{"compound": "tetragonal TaPd₆Al", "space_group": "P4/mmm, #123", "method": "DFT (r2SCAN)", "volume [Å³ per atom]": 14.8}
{"compound": "Ba2Np3Se8", "space_group": "C2/m", "method": "r2SCAN+rVV10 shifted to the HSE06 gap", "refractive index at 589 nm (perpendicular to the bc plane)": 2.54, "refractive index at 589 nm (along c)": 2.93, "refractive index at 589 nm (along b)": 3.02}
{"compound": "orthorhombic Mg₂Ag₃Zn", "space_group": "Cmmm, #65", "method": "DFT (r2SCAN)", "volume [Å³ per atom]": 17.1}
{"compound": "monoclinic Ba₂SiS₈O₂₈", "space_group": "P2₁/c, #14", "method": "DFT (r2SCAN)", "energy above hull [meV/atom]": 0.0, "cohesive energy [eV/atom]": 4.60, "density [g/cm³]": 2.70}
{"compound": "hexagonal Rb₅CuP₂", "space_group": "P6₃/mmc, #194", "method": "r2SCAN+rVV10", "electron effective mass [electron masses]": 0.30}
{"compound": "Ti2VCl6", "space_group": "C2/m", "method": "r2SCAN+U+rVV10", "quadrupole coupling size (V) [MHz]": 0.498, "highest NQR line (V) [MHz]": 0.104}
{"compound": "orthorhombic KTl₂F₃", "space_group": "Immm, #71", "method": "r2SCAN shifted to the HSE06 gap", "refractive index at 589 nm (along a)": 1.96, "refractive index at 589 nm (along b)": 1.95, "refractive index at 589 nm (along c)": 1.91}
{"compound": "Na2Zn2Si2O7", "space_group": "Ama2", "method": "DFT (r2SCAN)", "bulk modulus [GPa]": 71}